Simulation summary

crystal & space group & case & theory & result \\
\hline
Na$_2$GeS$_3$ & #14 & gallium replacing germanium (Ga$_{Ge}$), 12.5% Ga substitution & DFT-r2SCAN & calculated max. energy gap near E$_F$ 2.869 eV; calculated E$_{gap}$ (HOMO-LUMO) 0.068 eV \\
Ge$_5$Si & #2 & - & DFT-HSE06 & calculated max. energy gap near E$_F$ 0.981 eV; calculated E$_{gap}$ (HOMO-LUMO) 0.981 eV \\
CdZn2SSe2 & I-4m2 & P substituting for Se, 1 in 10 & DFT-HSE06 & calculated max. energy gap near E$_F$ 1.223 eV; calculated E$_{gap}$ (HOMO-LUMO) 0.704 eV; total spin moment per cell 1 μ_B; largest local magnetic moment (spin contribution) 0.342 μ_B \\
PbBPO5 & P3121 & - & DFT-HSE06 & calculated max. energy gap near E$_F$ 6.060 eV; calculated E$_{gap}$ (HOMO-LUMO) 6.060 eV \\
Ba$_3$NiO$_4$ & #167 & zinc replacing nickel (Zn$_{Ni}$), 1 out of 4 & DFT-HSE06 & calculated max. energy gap near E$_F$ 3.497 eV; calculated E$_{gap}$ (HOMO-LUMO) 3.497 eV; total spin moment per cell 6 μ_B; largest local magnetic moment (spin contribution) 1.528 μ_B \\
K2NiF4-type barium orthostannate & - & rhodium replacing tin (Rh$_{Sn}$), 1 out of 5 & DFT-PBEsol & calculated max. energy gap near E$_F$ 1.555 eV; calculated E$_{gap}$ (HOMO-LUMO) 0.000 eV \\
Zn$_3$GaAlN$_4$ & #9 & germanium replacing aluminum (Ge$_{Al}$), 16.7% Ge substitution & DFT-HSE06 & calculated max. energy gap near E$_F$ 1.743 eV; calculated E$_{gap}$ (HOMO-LUMO) 0.000 eV \\
Cs3K2AgSb2 & R-3m & Cd substituting for Ag, 1 in 4 & B3LYP & calculated max. energy gap near E$_F$ 0.927 eV; largest local magnetic moment (spin contribution) 0.040 μ_B \\